{"compound": "CuSi2P3", "space_group": "Cc", "method": "r2SCAN+rVV10, averaged at 300 K", "average hole effective mass [m₀]": 0.54}
{"compound": "Se3 Ti1", "space_group": "P21/m", "method": "r2SCAN+rVV10, averaged at 300 K", "average hole effective mass [m₀]": 0.72}
{"compound": "α-LaS2", "space_group": "P21/c", "method": "r2SCAN, averaged at 300 K", "average hole effective mass [m₀]": 0.56}
{"compound": "Ba3 Cd4 Mn2 Sb6", "space_group": "I4/mmm", "method": "r2SCAN+rVV10, averaged at 300 K", "average hole effective mass [m₀]": 0.58}
{"compound": "Na1 Nb1 O2", "space_group": "P63/mmc", "method": "a calculation of effective masses (r2SCAN on HSE06's structure, without spin-orbit coupling)", "average hole effective mass [m₀]": 0.72, "DOS effective mass of electrons mde [m₀]": 4.19, "lightest principal electron mass [m₀]": 1.09, "heaviest principal electron mass [m₀]": 1.64, "energy of the next band above the CBM at the same k-point, relative to the CBM [eV]": 0.37, "hole DOS mass [m₀]": 0.74}
{"compound": "Bi2S2BrCl", "space_group": "P3m1", "method": "r2SCAN+D4, averaged at 300 K", "average hole effective mass [m₀]": 2.41}
{"compound": "Tl5Se2Cl", "space_group": "I4/mcm", "method": "r2SCAN+rVV10, averaged at 300 K", "average hole effective mass [m₀]": 0.24}
{"compound": "As1 Cl1 Hg2", "space_group": "P2/m", "method": "r2SCAN+D4, averaged at 300 K", "average hole effective mass [m₀]": 0.32}
{"compound": "edgarbaileyite (Hg6Si2O7)", "method": "r2SCAN, averaged at 300 K", "average hole effective mass [m₀]": 0.89}
{"compound": "GaSiS", "space_group": "R-3m", "method": "r2SCAN+rVV10, averaged at 300 K", "average hole effective mass [m₀]": 0.44}
{"compound": "Cr1 Na1 S4 Ti1", "space_group": "Pm", "method": "r2SCAN+rVV10, averaged at 300 K", "average hole effective mass [m₀]": 0.70}
{"compound": "Li1 Na1 O2 Zn1", "space_group": "C2/m", "method": "r2SCAN, averaged at 300 K", "average hole effective mass [m₀]": 1.92}